The reaction Nb-O + CH3OH → Nb-OCH3 + H-O of one molecule with one Nb-O bond in Nb2O5 (amorphous) (at a single typical bond 1.83 Å long, where the attacked niobium has 5 Nb–O bonds and the leaving oxygen has 2 O–Nb bonds 136° apart, ahead of the molecule's arrival) was studied in r2SCAN+rVV10 (remark: a learned potential made the glass), where its Bader charge of the attacked Nb equals 2.83 e and its Bader charge of the leaving O equals -1.10 e.